{"compound": "hydroxylated (001) surface of anatase TiO2 with 4.7 terminal OH groups per nm²", "system": "surface Ti atom (bonded to 6 O; 1.4 Å below the adsorbate-free surface's top heavy atom) beside intact adsorbed HfCl4, θ = 0.78 nm⁻²", "method": "r²SCAN ΔSCF on r²SCAN+rVV10 geometries", "remark": "its lab check passed, but had no case like this; the real surface's full reconstruction is left out; its calibration, in a metal, may not carry over; less sure for a transition metal in a compound", "core-level Ti 2p3/2 binding energy (from the vacuum level of the adsorbate-free surface, calibrated to one measured line) [eV]": 463.10}
{"compound": "bare C54-TiSi2(001)", "system": "surface Ti atom (bonded to 8 Si, and to Br of the adsorbate; 0.1 Å above the adsorbate-free surface's top heavy atom; one of 2 alike) beside reacted Br2 (split into 2 × Br (on Ti)), coverage 0.64 per nm²", "method": "RPBE ΔSCF on r²SCAN+rVV10 geometries", "remark": "its lab check passed, but had no case like this; the thin slab distorts; the surface is metastable, as it has a lower form; its calibration, in a metal, may not carry over; other products may be lower", "core-level Ti 2p3/2 binding energy (from the Fermi level, calibrated to one measured line) [eV]": 454.21}